First-principles data

1. Bi₂Cd₉Mg₆Se₁₃ (P1, triclinic), close dopant pair: r2SCAN (remark: doubtful: the reference from which the result counts may be unsound) defect pairing energy (negative when pairing is favourable) -0.926 eV
2. AlCa₂Cu₄Ge₃ (C222, orthorhombic), Mn_Cu (site 3 of 3), 1 out of 12: HSE06 DOS within ~0.4 eV of E_F 0.326 states/eV per atom, spin polarisation near the Fermi level 0.00 %, highest spin moment of any atom 4.159 Bohr magnetons
3. AuCu4 (I4/m): PET-OMat-S (machine-learned potential) G_VRH 34.16 GPa, polycrystalline Young's modulus (Hill) 94.76 GPa, elastic stiffness constant C11 178.6 GPa, elastic stiffness constant C12 109.7 GPa, elastic stiffness constant C13 130.4 GPa, elastic stiffness constant C33 159.1 GPa
4. CuSn₂ (Fm-3m, cubic), Ga_Sn, 1 out of 16: HSE06 (remark: doubtful) substitution energy E_sub -0.07 eV
5. AgCu2Al4 (I4mm), (100) surface, 4.1 Å film: PBEsol (remark: doubtful: the cell's symmetry or starting geometry may have kept it from a lower structure) work function Φ 4.31 eV
6. AsLa₄Te₇ (P-4m2, tetragonal), Asᵢ⁰, simulation box of 24 atoms: LDA (remark: doubtful: the cell's symmetry or starting geometry may have kept it from a lower structure) DOS within ~0.4 eV of E_F 0.347 states/eV per atom
7. AuFe₂Pd₈, (001)-oriented film, slab thickness of about 12 Å, indexed in the ordered cell, Pd atoms nearest the surface replaced with Cu: r2SCAN work function Φ 4.48 eV
8. Br₆K₂V (Fm-3m, cubic), v_V⁰, 36-atom simulation cell, with respect to the elemental phases: r2SCAN (remark: doubtful) formation energy 7.85 eV